r2SCAN+rVV10 gives Cu2PuBr8 (C2/m, no. 12) an E_hull of 94 meV atom⁻¹, an atomisation energy per atom of 3.02 eV atom⁻¹, a calculated density of 4.88 g/cm³ and a SOC-corrected formation energy of -0.861 eV atom⁻¹.